Simulation summary

| formula | symmetry | case | method | remark | result | measured |
|---|---|---|---|---|---|---|
| MoReTe4 | P-6m2 | - | DFT (LDA) | doubtful | density of states within about 0.2 eV of the Fermi level 0.621 states/eV per atom; largest spin moment on one atom 0.000 μB | - |
| SnO2 (tin dioxide) | Fd-3m | - | DFT-PBEsol | - | static dielectric constant 7.5 | SnO2 (P42/mnm): static permittivity = 9 (ceramic) |
| Ti2MoPt | Fm-3m | - | PET-OMat-S (machine-learned potential) | - | longitudinal speed of sound in a polycrystal 5.355 km/s; transverse speed of sound in a polycrystal 2.811 km/s; elastic Debye temperature 375.0 K | - |
| SnSi3C2Ge2 | Amm2 | at 3 GPa | PET-OMAD-S (machine-learned potential) | - | volume 15.9 Å³/atom | - |
| V2TaNbC4 | C2/m | - | PET-OMat-S (machine-learned potential) | without LO-TO splitting | highest zone-center phonon 673 cm-1 | - |
| WAs | P63mc | - | DFT-PBEsol | - | density 12.73 g/cm³; mean distance to the nearest neighbour 2.537 Å; lattice constant a 2.970 Å; lattice constant c 8.838 Å; mean distance from the As site to its 4 nearest neighbours 2.544 Å | - |
| BaSrAl8 | Cmmm | +1.6% uniaxial strain along [100] | DFT-HSE06 | - | calculated band gap 0.00 eV | - |
| rhombohedral tungsten disulfide | - | at 3 GPa | PBE+D3(BJ) | - | lowest optical phonon at the zone centre (negative if imaginary) 302.6 cm⁻¹; mean electronic relative permittivity 12.61 | WS2 (3R, R3m) at ambient pressure: electronic permittivity = 6.8 (along c, 77 K, derived from reflectance at 0.83 um, liquid-nitrogen temperature) |